Within HSEsol, TlAl2TeBr5 (space group Pm) is found to have a theoretical band gap of 3.92 eV.